Formula  System  Functional  Remark  Quadrupole coupling C_Q of ¹⁷O [MHz]
low-density a-InGaZnO$_4$ model with ρ = 5.24 g·cm⁻³  O atom (bonded to 1 In, 1 Ga and 1 Zn; 3.03 Å from the defect) at an O vacancy holding two H (charge +2; as one H on metal and a hydroxyl; the missing O was bonded to 2 Ga and 1 Zn; nearest metals Ga at 1.9 Å, Ga at 1.9 Å, Zn at 2.6 Å, In at 3.6 Å and Ga at 3.8 Å)  HSE06 on r²SCAN geometries  such values missed their lab check; a learned potential made the glass  5.70